Simulation summary

formula  symmetry  system  method  lattice volume expansion due to a single silver interstitial [Å3]  change in total magnetic moment of the cell on adding one Ag atom [μB]
trigonal In11(CN2)3N9  P31m, #157  interstitial Ag (Ag_i)  r²SCAN  7.0  0.00
rhombohedral HgZnSeS  R3m, #160  interstitial Ag (Ag_i)  r2SCAN+rVV10  19.0  0.00
monoclinic BaTi(PO4)2  C2/m, #12  interstitial Ag (Ag_i)  r²SCAN  12.2  1
rhombohedral Sn4Se3S5  R3m, #160  interstitial Ag (Ag_i)  r²SCAN  13.1  0.00